With DFT (PBEsol), we obtain for a single Pd atom adsorbed at an A-type, square-microfaceted step of Au(111) an adatom energy at the step bottom relative to the terrace of -0.928 eV.
With DFT (PBEsol), we obtain for a single Au adatom at an A step (with a square microfacet) of Rh(111) an adatom energy at the step bottom relative to the terrace of -0.810 eV.
With r2SCAN+rVV10, we obtain for a single Ni adatom at a B step (with a triangular microfacet) of Ru(0001) (remark: the program warned about an electronic state; the slab's magnetism may be an artefact) an adatom energy at the step bottom relative to the terrace of -0.568 eV.
With r2SCAN+rVV10, we obtain for a single Mn adatom at a close-packed step of Al(100) (remark: the adatom is metastable, as it's lower once it enters or rearranges the surface) an adatom energy at the step bottom relative to the terrace of -0.366 eV.